We ran r²SCAN on monoclinic HfNF (P21/c) and found that its elastic stiffness C11 is 266 GPa, its elastic stiffness C12 is 82.6 GPa, its elastic stiffness C13 is 110 GPa, its elastic stiffness C22 is 338 GPa, its elastic stiffness C23 is 62.0 GPa and its elastic stiffness C33 is 362 GPa. We ran r2SCAN+rVV10 on monoclinic Ni(SCN)2 (nickel dithiocyanate) (C2/m) and found that its elastic stiffness C46 is 1.6 GPa.